Simulation summary

Cu(111) with 1.1 F per nm² on its terrace, etch step *Cu + *F → CuF(g) (the Cu is an adatom, and takes F from the terrace), 0.88 nm² cell by RPBE//r2SCAN+rVV10 (remark: not checked against measurements) → energy change of reaction through to fully separated products 1.56 eV, energy change of the surface reaction up to the adsorbed products, without desorption -0.15 eV, desorption energy of the volatile product 1.71 eV